Computed values

We ran r2SCAN+rVV10 on a surface Ga atom (bonded to 3 O, and to O of the adsorbate; 0.1 Å above the adsorbate-free surface's top heavy atom) beside intact adsorbed hexafluoroacetylacetone (enol) on bare β-Ga2O3(010) (coverage 0.73 per nm²) (remark: the surface is metastable, as it has a lower form; at best metastable, as a reacted form is lower; a bond of the surface opens) and found that its shortest bond length Ga-O is 1.81 Å, its longest bond length Ga-O is 1.93 Å and its bond length Ga-O (to the adsorbate) is 1.85 Å.